Computed values

Formula	Method	Remark	Log10 of the forward rate constant in s⁻¹ (200 °C)	Log10 of the forward rate constant in s⁻¹ (300 °C)	Log10 of the forward rate constant in s⁻¹ (400 °C)	Log10 of the backward rate constant in s⁻¹ (300 °C, per site at unit coverages)
the reaction Ru(PF2)* → Ru* + PF2* on Ru(0001)	harmonic transition-state theory on r²SCAN+rVV10//rev-vdW-DF2	the same calculation in rev-vdW-DF2 missed its lab check on barriers; the saddle has no imaginary mode on a rigid slab	7.5	8.3	8.9	7.1